{"compound": "AlGa2AgBa", "space_group": "I-4m2", "method": "r²SCAN", "electrons per atom (filled shells, Ba 5p)": 5.9, "band centre from the Fermi level (filled shells, Ba 5p) [eV]": -13.35, "electrons per atom (filled shells, Ag 4d)": 9.8, "band centre from the Fermi level (filled shells, Ag 4d) [eV]": -5.00, "electrons per atom (filled shells, Ga 4s)": 1.3, "band centre from the Fermi level (filled shells, Ga 4s) [eV]": -6.32}
{"compound": "Al4Mo3Ge2", "space_group": "C2", "method": "r²SCAN", "plasma frequency [eV]": 2.50, "rms Fermi velocity [×10⁵ m/s]": 3.30, "resistivity times mean free path [×10⁻¹⁶ Ω m²]": 29.3, "lowest plasma frequency [eV]": 1.97, "highest plasma frequency [eV]": 3.14, "resistivity times mean free path along best axis [×10⁻¹⁶ Ω m²]": 19.6}
{"compound": "PuBaN2", "space_group": "P6_3/mmc", "method": "r²SCAN", "interband ε2 (0.5 eV)": 4.2, "interband ε2 (0.75 eV)": 5.6, "interband ε2 (1 eV)": 5.7, "interband ε2 (1.25 eV)": 6.6, "interband ε2 (1.5 eV)": 7.0, "interband ε2 (2 eV)": 7.2}
{"compound": "TlN2H6Br", "space_group": "C2/c", "method": "r2SCAN+rVV10", "electron effective mass [m_e]": 0.84}
{"compound": "ordered Mg0.5Zn1.5Cu", "space_group": "P6_3/mmc", "method": "r²SCAN", "absorption of a small sphere in water (400 to 700 nm) [μm²/μm³]": 9.8, "absorption of a small sphere in water (700 to 1350 nm) [μm²/μm³]": 2.7}
{"compound": "RhSr3Ge3", "space_group": "Cmcm", "method": "r²SCAN", "plasma frequency [eV]": 2.41, "rms Fermi velocity [×10⁵ m/s]": 3.23, "resistivity times mean free path [×10⁻¹⁶ Ω m²]": 28.4, "lowest plasma frequency [eV]": 1.03, "highest plasma frequency [eV]": 3.42, "resistivity times mean free path along best axis [×10⁻¹⁶ Ω m²]": 14.1}
{"compound": "NbTe2I2", "space_group": "C2/m", "method": "r2SCAN+rVV10", "energy above hull [meV/atom]": 23, "cohesive energy [eV/atom]": 3.41, "density [g/cm³]": 6.04, "formation energy with spin-orbit coupling [eV/atom]": -0.465}
{"compound": "C24H32CdN4O14S2", "space_group": "P-1", "method": "r2SCAN+rVV10", "electrons per atom (filled shells, C 2p)": 2.8, "band centre from the valence band top (filled shells, C 2p) [eV]": -4.73, "electrons per atom (filled shells, O 2p)": 4.9, "band centre from the valence band top (filled shells, O 2p) [eV]": -3.42, "electrons per atom (filled shells, S 3p)": 1.5, "band centre from the valence band top (filled shells, S 3p) [eV]": -6.84}
{"compound": "K2AuI5O15", "space_group": "Cmc2_1", "method": "r²SCAN", "field gradient Vzz (K) [×10²¹ V/m²]": -1.43, "field gradient's asymmetry (K)": 0.53, "quadrupole coupling size (K) [MHz]": 2.08, "highest NQR line (K) [MHz]": 1.09}
{"compound": "YAuOTe", "space_group": "Cmme", "method": "r²SCAN", "electrons per atom (filled shells, Te 5s)": 1.8, "band centre from the valence band top (filled shells, Te 5s) [eV]": -11.68, "electrons per atom (filled shells, Te 5p)": 4.6, "band centre from the valence band top (filled shells, Te 5p) [eV]": -2.94}
{"compound": "Au2BaGe2", "space_group": "I4/mmm", "method": "r²SCAN", "mean interband ε2 from 800 to 2500 nm": 15}
{"compound": "ZnMg2", "space_group": "P6_222", "method": "r²SCAN", "plasma frequency [eV]": 5.30, "rms Fermi velocity [×10⁵ m/s]": 7.31, "resistivity times mean free path [×10⁻¹⁶ Ω m²]": 13.9, "lowest plasma frequency [eV]": 4.78, "highest plasma frequency [eV]": 5.54, "resistivity times mean free path along best axis [×10⁻¹⁶ Ω m²]": 13.0}
{"compound": "Cu4PtPd", "space_group": "F-43m", "method": "r²SCAN", "interband ε2 (0.5 eV)": 32, "interband ε2 (0.75 eV)": 9.5, "interband ε2 (1 eV)": 15, "interband ε2 (1.25 eV)": 24, "interband ε2 (1.5 eV)": 30, "interband ε2 (2 eV)": 25}
{"compound": "Rh3Ru", "space_group": "P4/mmm", "method": "r²SCAN", "shear modulus [GPa]": 178, "Young's modulus [GPa]": 446, "Poisson ratio": 0.25, "density [g/cm³]": 12.5, "hydrostatic bulk modulus [GPa]": 296, "universal anisotropy index": 0.25}
{"compound": "Cu2Ac2O5", "space_group": "C2/m", "method": "r²SCAN", "volume [Å³/atom]": 15.3}
{"compound": "NpPbNa2Br8", "space_group": "P2/m", "method": "r2SCAN+rVV10 shifted to the HSE06 gap", "refractive index at long wavelengths": 1.95, "electronic permittivity": 3.79, "refractive index at 589 nm": 2.03, "birefringence at long wavelengths": 0.098, "birefringence at 589 nm": 0.061, "onset of direct absorption at 1 per μm [eV]": 1.79}